We ran ωB97M-V/SMD//B3LYP-D4 with no outer waters on aqueous [Ge(OH)6]²⁻ (octahedral, singlet) and found that its Wiberg bond index (WBI) between Ge and the hydroxo ligand is 0.54.